DFT results

| Compound | Symmetry | Case | lab value | Theory | Result |
|---|---|---|---|---|---|
| fcc Ir | Fm-3m | - | shear modulus 210 GPa (fcc, 293 K), Young's modulus 528 GPa (fcc) | r2SCAN | shear modulus of elasticity 240 GPa; elastic modulus 594 GPa |
| Y2IrAlH12 | R3m | (01-18)-oriented surface | - | r2SCAN | γ_surf 0.64 J m⁻² |
| Ta5W4B2 | Cmmm | - | - | r2SCAN | mean atomic volume 14.7 Å3/atom |
| wurtzite aluminum antimonide | P6_3mc | temperature: 300 | AlSb (F-43m): thermal conductivity 0.56 W/(cm K) | r2SCAN+rVV10 | r2SCAN BTE lattice thermal conductivity along c at 300 K 44.17 W/(m·K) |
| HfB | R-3m | - | - | r2SCAN | magnetization M 0.00 μB per atom |
| CuZnAuSiTe4 | I-4 | - | - | r2SCAN | theoretical lowest direct bandgap 0.54 eV |
| LiZnGeTaN4 | I-4 | - | - | HSE06, on the structure from r2SCAN | optical dielectric constant ε∞ calculated with HSE06 5.41 |
| ScC (scandium monocarbide) | Pmmn | - | - | PBEsol | formation energy -0.53 eV/atom |